Computed values

Task: estimate the PBE+D3(BJ) result for Ti2Pd3AlCl2 [No. 119].
Answer: density ρ 5.813 g/cc, average distance from each atom to its closest neighbor 2.477 Å, lattice parameter a 3.377 Å, lattice constant c 25.70 Å and ⟨dNN⟩ (Cl site, 4-fold coordination) 2.898 Å

Q: What does PBEsol give for LiPb [No. 43]?
A: The density ρ is 7.743 g/cc, the average distance from each atom to its closest neighbor is 3.000 Å, the lattice parameter a is 10.66 Å, the b is 11.47 Å and the lattice constant c is 6.011 Å.

Q: What does PBEsol give for rock-salt PbSe [Fm-3m] (-1.6% uniaxial strain along [110])?
A: The density ρ is 8.407 g/cc, the average distance from each atom to its closest neighbor is 3.043 Å, the minimum first-shell distance around Se is 3.043 Å, the maximum first-shell Se–neighbour separation r_max is 3.053 Å and the average lateral strain is 0.521 %.
Measurements on unstrained PbSe (cubic, Fm-3m) find a density of 8.15 g/cm³.

Task: estimate the PBEsol result for Sr2CuAsO6 [No. 225].
Answer: density ρ 6.023 g/cc, average distance from each atom to its closest neighbor 2.042 Å, lattice parameter a 7.673 Å and ⟨dNN⟩ (As site, 6-fold coordination) 1.859 Å

Q: What does PBE give for ordered Sc0.5Ga0.5N [No. 160]?
A: The density ρ is 4.467 g/cc, the average distance from each atom to its closest neighbor is 2.011 Å, the lattice parameter a is 3.343 Å, the lattice constant c is 16.44 Å and the ⟨dNN⟩ (Ga site, 4-fold coordination) is 2.018 Å.

Task: estimate the PBEsol result for Na2Mn2AsBi [No. 99].
Answer: density ρ 5.498 g/cc, average distance from each atom to its closest neighbor 2.771 Å, lattice parameter a 4.246 Å, lattice constant c 7.368 Å and ⟨dNN⟩ (Bi site, 4-fold coordination) 2.771 Å

Q: What does PBEsol give for HfV2TiO8 [Cmm2]?
A: The density ρ is 6.010 g/cc, the average distance from each atom to its closest neighbor is 1.904 Å, the lattice parameter a is 6.485 Å, the b is 6.545 Å, the lattice constant c is 5.940 Å and the ⟨dNN⟩ (V site, 6-fold coordination) is 1.924 Å.

Q: What does r2SCAN give for Y3Sc2BN6 [No. 10]?
A: The density ρ is 4.927 g/cc, the average distance from each atom to its closest neighbor is 2.150 Å, the lattice parameter a is 5.876 Å, the b is 3.178 Å, the lattice constant c is 8.158 Å and the lattice angle β of the conventional cell is 92.74 deg.

Task: estimate the r2SCAN result for wurtzite MgSe [No. 186].
Answer: density ρ 3.274 g/cc, average distance from each atom to its closest neighbor 2.570 Å, lattice parameter a 4.216 Å, lattice constant c 6.806 Å and ⟨dNN⟩ (Se site, 4-fold coordination) 2.572 Å
In the lab, it shows a = 4.145, c = 6.723 Å (hexagonal). In the lab, MgSe (cubic) shows a density of 4.2 g/cm³.

Task: estimate the PBEsol result for TaZr2C2Si [No. 156].
Answer: density ρ 8.209 g/cc, average distance from each atom to its closest neighbor 2.332 Å, lattice parameter a 3.246 Å, lattice constant c 18.42 Å and first-shell ⟨d⟩ at the Zr site 2.289 Å

Q: What does PBE+D3(BJ) give for Sb2In2Se3Te3 [No. 6]?
A: The density ρ is 6.149 g/cc, the average distance from each atom to its closest neighbor is 2.795 Å, the lattice parameter a is 10.80 Å, the b is 4.090 Å, the lattice constant c is 13.36 Å and the lattice angle β of the conventional cell is 90.83 deg.

Task: estimate the PBEsol result for Mg2Cd2HgTe5 [R3m].
Answer: density ρ 5.436 g/cc, average distance from each atom to its closest neighbor 2.801 Å, lattice parameter a 4.588 Å, lattice constant c 55.92 Å and ⟨dNN⟩ (Te site, 4-fold coordination) 2.805 Å

Task: estimate the r2SCAN result for LiAg3 [No. 139].
Answer: density ρ 8.292 g/cc, average distance from each atom to its closest neighbor 2.853 Å, lattice parameter a 4.035 Å, lattice constant c 8.131 Å and ⟨dNN⟩ (Ag site, 12-fold coordination) 2.860 Å

Task: estimate the PBE+D3(BJ) result for P2TeO8 [No. 58] (initial structure: P21/c).
Answer: density ρ 3.897 g/cc, average distance from each atom to its closest neighbor 1.582 Å, lattice parameter a 6.785 Å, b 7.659 Å, lattice constant c 5.208 Å and smallest separation between any tellurium atom and another atom 1.948 Å

Task: estimate the PBE result for PtCoNiSi6 [No. 107].
Answer: density ρ 6.314 g/cc, average distance from each atom to its closest neighbor 2.352 Å, lattice parameter a 3.851 Å, lattice constant c 17.07 Å and ⟨dNN⟩ (Pt site, 8-fold coordination) 2.502 Å

Q: What does PBEsol give for ScBa2Cu3O7 [No. 47]?
A: The density ρ is 6.292 g/cc, the average distance from each atom to its closest neighbor is 2.053 Å, the lattice parameter a is 3.740 Å, the b is 3.838 Å, the lattice constant c is 11.44 Å and the ⟨dNN⟩ (Sc site, 8-fold coordination) is 2.292 Å.

Task: estimate the PBE result for Na2FeCoAs2 [No. 115].
Answer: density ρ 4.874 g/cc, average distance from each atom to its closest neighbor 2.555 Å, lattice parameter a 3.908 Å, lattice constant c 6.927 Å and ⟨dNN⟩ (Fe site, 4-fold coordination) 2.345 Å

Task: estimate the PBEsol result for CdHgS2 [P-4m2].
Answer: density ρ 6.237 g/cc and average distance from each atom to its closest neighbor 2.528 Å

Q: What does PBE+D3(BJ) give for NbRe3S4Se4 [No. 6]?
A: The density ρ is 8.121 g/cc, the average distance from each atom to its closest neighbor is 2.435 Å, the lattice parameter a is 5.661 Å, the b is 3.158 Å, the lattice constant c is 12.53 Å and the lattice angle β of the conventional cell is 90.69 deg.

Task: estimate the PBE result for Pb2BiTaO6 [Fm-3m].
Answer: density ρ 9.415 g/cc, average distance from each atom to its closest neighbor 2.234 Å, lattice parameter a 8.596 Å and ⟨dNN⟩ (Bi site, 6-fold coordination) 2.305 Å

Task: estimate the PBE result for Gd2GaAlO6 [R-3].
Answer: density ρ 7.619 g/cc, average distance from each atom to its closest neighbor 1.996 Å, lattice parameter a 5.430 Å, lattice constant c 12.99 Å and ⟨dNN⟩ (Gd site, 6-fold coordination) 2.475 Å

Task: estimate the PBEsol result for CdZnGa4O8 [No. 216] (+2% [001] uniaxial strain).
Answer: density ρ 6.312 g/cc, average distance from each atom to its closest neighbor 2.002 Å, minimum first-shell distance around Ga 1.980 Å, maximum first-shell Ga–neighbour separation r_max 2.056 Å and average lateral strain -0.785 %

Q: What does PBEsol give for BaGe2P2 [No. 139]?
A: The density ρ is 4.957 g/cc, the average distance from each atom to its closest neighbor is 2.706 Å, the lattice parameter a is 4.675 Å, the lattice constant c is 10.56 Å and the ⟨dNN⟩ (Ge site, 4-fold coordination) is 2.501 Å.
In the lab, BaGe2P2 (P42mc) shows a density of 4.6 g/cm³ (single crystal, measured density).

Task: estimate the PBEsol result for rock-salt HfC [Fm-3m] (-1% biaxial strain in the (001) plane).
Answer: density ρ 13.17 g/cc, average distance from each atom to its closest neighbor 2.279 Å, minimum first-shell distance around C 2.279 Å, maximum first-shell C–neighbour separation r_max 2.312 Å and ε⊥ (normal to the (001) plane) 0.412 %
When unstrained HfC (cubic, Fm-3m) is measured, the density is 12.7 g/cm³.